Calculated properties

Within HSE06, UNi4Al (No. 216) is found to have a theoretical band gap of 0.00 eV.

Al2TaC2 (No. 12) (Immm order) was studied in HSE12s, where its theoretical band gap equals 0.00 eV.

Ag4Sn2BiSb (No. 22) was studied in HSE06, where its theoretical band gap equals 0.00 eV.

Within LDA, Na4K2I5Cl (C2/m) is found to have a theoretical band gap of 3.17 eV.